Within r²SCAN, an interstitial O2 molecule in amorphous InGaZnO4 (charge -1, as a superoxide ion, with O bonded to In at 2.43 Å, In at 2.62 Å, and O bonded to Ga at 2.10 Å, Zn at 2.16 Å) (remark: a learned potential made the glass) is found to have a d_O–O of 1.316 angstrom, a highest local vibrational mode frequency of the defect (harmonic, frozen host) of 1181 1/cm and a ⟨q$_{Bader}$⟩ of those O atoms of -0.41 e.
Within scalar-relativistic LDA, a pair of neutral Na and W atoms in vacuum (state: lowest found, energy reference: free atoms) (remark: not checked against measurements; lacks spin-orbit coupling, which matters here) is found to have an interaction energy at a separation of 0.9 Å of 140.7 eV, an interaction energy at a separation of 1 Å of 92.07 eV, an interaction energy at a separation of 1.1 Å of 60.60 eV, an interaction energy at a separation of 1.2 Å of 39.72 eV, an interaction energy at a separation of 1.3 Å of 26.20 eV and an interaction energy at a separation of 1.4 Å of 17.32 eV.
the reaction Ru(EtCp)2* → Ru(cyclo[C(CH2CH2)CHCHCHCH])(EtCp)* + H* on Ru(10-11) was studied in harmonic transition-state theory on r²SCAN+rVV10//rev-vdW-DF2 (remark: the same calculation in rev-vdW-DF2 missed its lab check on barriers), where its lg(k$_{fwd}$/s⁻¹) at 200 °C equals 5.5, its lg(k$_{fwd}$/s⁻¹) at 300 °C equals 6.7, its lg(k$_{fwd}$/s⁻¹) at 400 °C equals 7.5, its log10 k$_{b}$ (s⁻¹ per site, unit coverages) at 300 °C equals -17.9 and its log10 of the reaction probability per incident gas molecule at 300 °C equals 0.0.
Within rev-vdW-DF2//r²SCAN+rVV10, the reaction O-H* + Ru(dmpd)2 → O-Ru(dmpd)* + Hdmpd (Ru(dmpd)2 = bis(2,4-dimethylpentadienyl)ruthenium) on amorphous WO3 with 4.1 OH per nm² (a model of tungsten's native oxide) (1.46 nm² cell) (remark: not checked against measurements; one patch of a glass that a learned potential made) is found to have a reaction energy to the adsorbed products, relative to the separated reactants of -1.16 eV, an overall energy change of reaction from isolated reactants to isolated products of -0.14 eV and a gaseous product desorption energy of 1.01 eV.
Within transition-state theory on ωB97M(2)//PBE0-D3(BJ), the gas-phase reaction Zr(iBu)Cl3 → ZrHCl3 + Me2C=CH2 (remark: not checked against measurements; the saddle lies below the separated products) is found to have a log10 of the first-order rate coefficient at the high-pressure limit, in s⁻¹, at 200 °C of 1.7, a log10 of the first-order rate coefficient at the high-pressure limit, in s⁻¹, at 300 °C of 3.7 and a log10 of the first-order rate coefficient at the high-pressure limit, in s⁻¹, at 400 °C of 5.1.
EtSH adsorbed on chlorinated rutile TiO2(110), with 2.6 terminal Cl and 2.6 bridging Cl per nm² (undissociated, 0.87 molecules/nm²) was studied in r²SCAN+rVV10, where its net charge of the adsorbed species by Bader partitioning equals 0.14 e and its ΔE$_{vac}$ on adsorption equals -0.52 eV.
Within r²SCAN + Landauer transport, O at the Σ9 (221)[1-10] symmetric tilt grain boundary in fcc Cu (interstitial, 5.21 solute atoms per nm²) (remark: this method missed its lab check on pure metals' clean boundaries) is found to have a solute-induced increase in specific grain boundary resistance of 0.561 fΩ m², an areal resistance of 0.809 fΩ m², an average probability of electron reflection of 48.0 % and a Landauer G/A of 0.5929 ×10¹⁵ S/m².
A tin substitutional on silicon complexed with the oxygen vacancy in quartz (silica) in P3$_{2}$21, trigonal (charge +2, atom: Sn with 5 O at 1.88 to 2.44 Å, part of the defect) was studied in PBEsol ΔSCF on r²SCAN geometries (remark: such values missed their lab check, which had only other elements; an unsure alignment; less sure, as charge may have moved towards the hole), where its Sn 3d core-level binding energy shift relative to substitutional Sn on the Si site in charge state 0 equals 1.95 eV.
the gas-phase reaction SnCl3(NMe2) → SnHCl3 + MeN=CH2 was studied in ωB97M-V//PBE0-D3(BJ) (remark: not checked against measurements), where its one-step enthalpic barrier at 298 K equals 246.2 kJ mol⁻¹, its single-step Gibbs free energy barrier at 298 K and 1 bar equals 246 kJ mol⁻¹, its single-step Gibbs free energy barrier at 500 K and 1 bar equals 246 kJ mol⁻¹ and its single-step Gibbs free energy barrier at 700 K and 1 bar equals 246 kJ mol⁻¹.
Within HSE, a-InGaZnO (In:Ga:Zn = 5:1:6) with one O atom replaced by F (O site, original bond lengths Zn–O 1.99 Å, In–O 2.05 Å, Zn–O 2.12 Å, In–O 2.31 Å, E$_{F}$ at the CBM, referenced to ½F$_{2}$ and ½O$_{2}$) (remark: a learned potential made the glass; not checked against measurements; one site in one model; in a larger cell the conduction band may take its electrons; includes a lasting rearrangement of the glass) is found to have a defect formation energy, q = -1 of 1.04 eV.
Within RPBE//rev-vdW-DF2, the decomposition of *Al(CH$_{3}$)$_{2}$Cl to *Al(CH$_{3}$)Cl and *CH$_{3}$ over Al-terminated θ-CuAl$_{2}$(001) already covered by 21.9 Cu adatoms per nm² (cell cross-section 1.46 nm^2) (remark: the layer has a lower arrangement that the search missed; the barrier may be too high, as the path starts above the reactants' lowest state; the surface itself rearranges; counts from the reactant's rearranged layer; the top may be too high, as its layer is in a higher form than the reactant's; the layer is metastable) is found to have an energy of the activated complex relative to the reactant in the gas phase of 0.48 eV and a TS energy shift, covered minus clean surface, gas-referenced of 0.61 eV.
the reaction CHCH2CHC* → CCH2CHC* + H* on Ir(211) was studied in rev-vdW-DF2 (remark: not checked against measurements), where its ΔE of reaction with adsorbates at infinite separation equals -0.63 eV.
the asymmetric 40.5° grain boundary (5 -14 3)/(-5 -13 6) (Σ23) in bcc W was studied in r²SCAN, where its ΔV/A equals 0.32 angstrom and its min. W-W interatomic distance, d$_{min}$ equals 2.51 angstrom.
Within PBE0-D3(BJ)//ωB97X-D3(BJ), the gas-phase dissociative electron attachment e⁻ + benzotriazole → C6H4N3 (SMILES c1ccc2c(c1)[N]N=N2) + H⁻ (remark: not checked against measurements) is found to have a 0 K thermochemical threshold energy of 3.83 eV.
Within DD-PBE0 on HSE06 geometries, the aluminum vacancy in alpha-alumina (charge -2, spin 1/2, about C1 symmetry, nucleus: Al with 6 O at 1.83 to 1.95 Å, 1.87 Å from the atom with the most spin) (remark: the isotropic part lacks core polarization) is found to have a ²⁷Al isotropic hyperfine coupling constant of -24.6 MHz and a ²⁷Al anisotropic hyperfine constant b (A∥ = a + 2b) of 1.31 MHz.
the aqueous-phase reaction of HF$_{2}$⁻ with GeHF$_{2}$-GeH$_{3}$ (Ge cluster model) that breaks the Ge-Ge bond (plus 3 explicit H2O, etchant conc. 1 M, proceeding associatively) was studied in PBE0-D3(BJ)/SMD//B3LYP-D4 (remark: this method missed its lab check; in ωB97M-V/SMD it lies below a neighboring minimum, so is no barrier from that side), where its TS2 free energy at 25 °C referenced to infinitely separated reactants (Ge-F bond forming, 2 H transfers) equals 61.5 kJ mol⁻¹.
Within r²SCAN+rVV10, a neutral Ga atom on Si's site in Cl-covered Si(001)-2×1 (periodic surface cell, 2.36 nm²) is found to have an average Ga–host bond length in the topmost atomic layer of 2.47 angstrom, an average bond distance ⟨r⟩ to the surrounding host atoms for Ga in the second atomic plane of 2.41 angstrom, a mean length of the Ga atom's bonds to the host (in the third atomic layer (between the dimer rows)) of 2.41 Å, a mean length of the Ga atom's bonds to the host (in the third atomic layer (under a dimer row)) of 2.39 Å, a mean length of the Ga atom's bonds to the host (in the fourth atomic layer (between the dimer rows)) of 2.40 Å and a mean length of the Ga atom's bonds to the host (in the fourth atomic layer (under a dimer row)) of 2.37 Å.
Within scalar-relativistic Hartree-Fock, a pair of neutral Lu and Bi atoms in vacuum (CM-frame energies, classical scattering off the repulsive wall of the lowest electronic state found) (remark: not checked against measurements) is found to have a momentum transfer cross-section σ$_{mt}$ at a collision energy of 100 eV of 6.14 Å², a momentum transfer cross-section σ$_{mt}$ at a collision energy of 300 eV of 3.92 Å², a momentum transfer cross-section σ$_{mt}$ at a collision energy of 1000 eV of 2.27 Å² and a momentum transfer cross-section σ$_{mt}$ at a collision energy of 3000 eV of 1.32 Å².
Within ωB97M-V/SMD//B3LYP-D4 with 12 explicit outer waters plus a DLPNO-CCSD(T) correction found without them, the displacement of 3 H$_{2}$O from [Sn(H$_{2}$O)$_{5}$]²⁺(aq) by C$_{3}$H$_{2}$O$_{4}$²⁻(aq) to form [Sn(C$_{3}$H$_{2}$O$_{4}$)(H$_{2}$O)$_{2}$](aq) (ligand, in any protonation state: malonate) (remark: the same calculation in ωB97M-V/SMD missed its lab check; the method's mean absolute error on like measurements is 2.3 log units) is found to have a log stability constant (log₁₀ K) at 25 °C of 8.1.
one Xe atom on free-standing graphene with a six-atom hole (one ring) whose 6 rim atoms each carry one H was studied in rev-vdW-DF2 on r²SCAN+rVV10 geometries (remark: r2SCAN+rVV10 missed its lab check on the few such cases measured), where its physisorption energy E$_{phys}$ (negative if exothermic) equals -0.179 eV.
the dipolar dissociation (DD) channel e⁻ + Ru(OH)$_{4}$ → [OH]⁻ + [Ru(OH)$_{3}$]⁺ + e⁻ (gas phase) was studied in PBE0-D3(BJ)//ωB97X-D3(BJ) (remark: not checked against measurements), where its 0 K thermochemical threshold energy equals 9.59 eV.
the (11-21)[1-100] symmetric tilt grain boundary in hcp Zr was studied in RPBE (remark: not checked against measurements), where its work of separation, W$_{sep}$ equals 2.98 J m⁻².
Within r²SCAN, a zirconium substitutional on hafnium complexed with interstitial nitrogen in monoclinic hafnium oxide in P2$_{1}$/c, monoclinic (charge -1, at a 3-fold site of O, C1 symmetry, local vibrational mode: the only one, mainly a stretch of O-N) is found to have a mode kinetic energy fraction on the defect N of 0.49 and a fraction of the mode's kinetic energy on one O atom 1.50 Å from the defect N atom of 0.48.
Within r²SCAN+rVV10//rev-vdW-DF2, cyclo[C(CCH)CHCHCHCHCH](ads) on Mo(110) (remark: the same calculation in rev-vdW-DF2 missed its lab check) is found to have an adsorption energy, with more negative values meaning stronger binding of -6.12 eV and a reaction energy of formation from gaseous CH$_{4}$ and gaseous H$_{2}$ of 6.20 eV.
Within transition-state theory on r²SCAN+rVV10, Mo(CO)6 adsorbed on a full inhibitor layer of butanal (bound by butanal → C4H8O*; 0.9 per nm²) on non-crystalline Si$_{3}$N$_{4}$ with 4.3 surface NH$_{2}$ and 4.3 surface NH per square nanometer (surface cell area 1.16 nm², p = 10 Pa) (remark: not checked against measurements; one patch of a glass that a learned potential made; the slab has a lower form; with estimated vibrations) is found to have a log10 θ$_{eq}$ of the intact molecule at 250 °C, neglecting reactions of -7.7.
Within r²SCAN with HSE06 band edges, Ti on Nb's site in ferroelectric LiNbO3 in R3c (remark: less sure for a partly filled d or f shell; the host's gap is unsure; this method missed its lab check) is found to have a (+3/+2) defect level above the top of the valence band of 0.94 eV and a (+3/+2) defect level below the bottom of the conduction band of 4.09 eV.
SnO$_{2}$:Pb (P42/mnm, 4.17% of the Sn sublattice, [Pb] = 1.1×10²¹ cm⁻³) (non-SOC calculation, ordered array of neutral impurities, host at its undoped r2SCAN lattice constants) was studied in TASK on r²SCAN geometries (remark: the same calculation in HSE06 missed its lab check), where its calculated change in the gap between the host-like VBM and CBM on doping equals -0.186 eV.
the gas-phase dissociative electron attachment e⁻ + AlH(NMe2)2 → Al(NMe2)2⁻ + H was studied in ωB97M-V//ωB97X-D3(BJ) (remark: not checked against measurements), where its 0 K thermochemical threshold energy equals 2.53 eV.
a free-standing (111) film of 5 cation layers cut from polar orthorhombic (Pca21) Hf0.5Zr0.5O2 (polar axis c, Hf and Zr in alternate planes, with 1 H2O taken up on each face and 1 × (H⁺ taken off on the positive face and H⁺ added on the negative face) per 45 Å² cell) was studied in r²SCAN+rVV10 (remark: not checked against measurements), where its surface stress σ$_{s}$ parallel to the 7.14 Å side of the cell (+ tensile, − compressive) equals 4.42 N/m, its surface stress τ transverse to the 7.14 Å unit-cell edge (τ > 0 tensile) equals 2.57 N/m and its shear surface stress abs(f$_{12}$) (axis 1 along the 7.14 Å lattice vector) equals 0.15 N/m.
Within RPBE//r²SCAN+rVV10, the reaction Zr(TMEDA)* + 4 F* → Zr vacancy + ZrF4(TMEDA)(g) (TMEDA = tetramethylethylenediamine) at a top Zr atom (originally bonded to already come out onto the surface, 6.4 Å from its site, and has 6 F) on fluorinated monoclinic ZrO$_{2}$(-111) surface at a F coverage of 18.0 nm⁻² (after surface restructuring, in a cell of 1.33 nm²) (remark: not checked against measurements; the surface has many rebuilt forms, and lower ones may exist; the surface is metastable, as it has a lower form) is found to have an E$_{des}$ of the etch product of -0.34 eV.
Within PBEsol on HSE06 geometries, a vacancy of Ge next to a vacancy of Ge in diamond-cubic Ge in Fd-3m (at the measured lattice, charge -1, spin 1/2, about Cs symmetry, nucleus: Ge with 4 Ge at 2.45 to 2.50 Å, 2.5 Å from the atom with the most spin, mean of 2 alike, the higher in isotropic coupling's size of 2 such) (remark: this charge is never the stable one; another electronic state than HSE06's; may be spin-contaminated) is found to have a Voronoi spin population of the atom of 0.041 electrons.
Within rev-vdW-DF2, MoOBr/β-Mo$_{2}$N(001) (mixed Mo/N termination) is found to have a d$_{min}$(Mo_ads-Mo_surf) of 2.63 angstrom, a d(Br_ads–Mo_surf), shortest of 2.69 angstrom, a d(O_ads–Mo_surf), shortest of 2.03 angstrom, an internal Mo-Br bond length of the adsorbate of 2.53 angstrom and an internal Mo-O bond length of the adsorbate of 1.81 angstrom.